Calculated properties

* Ni3AuC (Pm-3m): vdW-DF-cx (remark: doubtful: the smearing may have much effect on the result) largest spin moment on one atom 0.000 μB
* CuAsF5 (C2/c): HSE06+D3 (remark: not the ground state) net magnetic moment 0.14 μB per atom